Relaxed structures from a DFT study of the gas-phase protolysis AlHF2 + H2 → AlH2F + HF

They can include metastable forms and fragments. Learned potentials proposed many of the starting structures.

The products' complex (1 Al, 2 F and 3 H atoms, singlet), relaxed in ωB97X-D3(BJ):
6
pbc="F F F"
Al -0.166 0.313 -0.556
F -0.364 -0.544 1.321
F 1.423 -0.237 -0.271
H -1.048 -0.615 -1.474
H -0.41 1.846 -0.285
H 0.565 -0.762 1.265
